Calculations on Ca2PdAl6 (P-3m1, #164) with r²SCAN yield a bare plasma frequency ω_pl of 4.62 eV, a square root of the mean-square Fermi velocity of 6.41 ×10⁵ m/s, a λ × ρ_0 of 15.6 ×10⁻¹⁶ Ω m², a lowest Drude plasma frequency of 4.57 eV, a largest principal value of ω_p of 4.73 eV and a ρλ product along the best axis of 15.1 ×10⁻¹⁶ Ω m².

With r²SCAN, we obtain for η-Cu2In (P63/mmc) a bare plasma frequency ω_pl of 7.41 eV, a square root of the mean-square Fermi velocity of 13.4 ×10⁵ m/s, a λ × ρ_0 of 12.1 ×10⁻¹⁶ Ω m², a lowest Drude plasma frequency of 6.16 eV, a largest principal value of ω_p of 7.96 eV and a ρλ product along the best axis of 10.6 ×10⁻¹⁶ Ω m².

Calculations on FePd2 (I4/mmm, #139) with r²SCAN yield a bare plasma frequency ω_pl of 5.87 eV, a square root of the mean-square Fermi velocity of 6.21 ×10⁵ m/s, a λ × ρ_0 of 11.5 ×10⁻¹⁶ Ω m², a lowest Drude plasma frequency of 5.73 eV, a largest principal value of ω_p of 5.95 eV and a ρλ product along the best axis of 10.9 ×10⁻¹⁶ Ω m².

Calculations on Tm3Ru2Ge3 (Cmcm, #63) with r²SCAN yield a bare plasma frequency ω_pl of 2.26 eV, a square root of the mean-square Fermi velocity of 3.23 ×10⁵ m/s, a λ × ρ_0 of 33.3 ×10⁻¹⁶ Ω m², a lowest Drude plasma frequency of 1.76 eV, a largest principal value of ω_p of 2.90 eV and a ρλ product along the best axis of 21.4 ×10⁻¹⁶ Ω m².